First-principles data

hydroxylated α-cristobalite SiO2(101) (single silanols, 4.9 OH/nm²), band of the torsion of OH bonded to Si (one mode per cell) at the reacting site before the step O-MoCl4* + N2H4 → O-MoCl3(NHNH2)* + HCl (earlier: MoCl5 binds at O-H and loses Cl as HCl), cell area 1.6 nm²; rev-vdW-DF2 (remark: not checked against measurements); per-cell infrared absorption intensity for light polarized normal to the surface 5.8 km/mol